ZnTeI (No. 12) by r2SCAN+rVV10 → energy above hull 28 meV/atom, cohesive energy 2.37 eV/atom, density 5.34 g/cm³, formation energy with spin-orbit coupling -0.475 eV/atom
FeNiP (No. 189), (0001) surface, Ni3P2-terminated, with Fe3P beneath by r²SCAN → work function 5.03 eV
HgBeSe2 (No. 122), Hg vacancy, under the most favorable growth conditions for the defect by r2SCAN with HSE06 band edges → formation energy with Fermi level at valence band top (charge +2) 0.97 eV, formation energy with Fermi level at valence band top (charge +1) 2.08 eV, formation energy with Fermi level at valence band top (charge 0) 1.71 eV, formation energy with Fermi level at valence band top (charge -1) 2.12 eV, formation energy with Fermi level at valence band top (charge -2) 2.71 eV
silicon carbide (SiC) (No. 186), Al_i migration, 4H, q = +3 by r²SCAN → migration barrier (within the (0 0 1) plane) 2.42 eV, upper bound on the migration barrier (in all three dimensions) 3.16 eV
barium metatantalate (BaTa2O6) (No. 162), Mo on the Ta site by HSE06 → transition level above valence band (+1/0) 2.90 eV, transition level below conduction band (+1/0) 3.03 eV, transition level above valence band (0/-1) 4.38 eV, transition level below conduction band (0/-1) 1.56 eV, transition level above valence band (-1/-2) 4.71 eV, transition level below conduction band (-1/-2) 1.22 eV
HgGa4Sb4Te (No. 160), N on the Te site, under the most favorable growth conditions for the defect by r2SCAN+rVV10 with HSE06 band edges → formation energy with Fermi level at valence band top (charge 0) 2.83 eV, formation energy with Fermi level at valence band top (charge -1) 2.85 eV
HgSbAs (No. 160), neutral Hg vacancy, under mercury-rich conditions by r2SCAN+rVV10 → defect formation energy 0.08 eV
ZnGa2GeN4 (No. 121), (110) surface, ZnGeN2-terminated, with N beneath, from the bulk band edges by r²SCAN → electron affinity 4.04 eV
distrontium cerate (Sr2CeO4) (No. 55), (110) surface, Sr-terminated, with O beneath by r²SCAN → filled surface states above valence top 0.21 eV, tensile surface stress averaged over directions -0.2 N/m
HgZn3Te4 (Pmn21), (110) surface, ending in HgTe over ZnTe, from the bulk band edges by HSE06 → ionization potential 5.44 eV
FeAl3 (P42/mnm), self-trapped hole by r²SCAN (remark: no self-trapped carrier was found) → trapping energy 0.00 eV
baddeleyite-type hafnium oxide, defect pair of Ta on the Hf site and Si on the Hf site by PBE0 (remark: some electrons of Si_Hf–Ta_Hf(-3) may be the host's own; some electrons of Si_Hf(-2) may be the host's own) → binding energy (positive if they attract) (Si_Hf(-2) + Ta_Hf(-1) → Si_Hf–Ta_Hf(-3)) -0.18 eV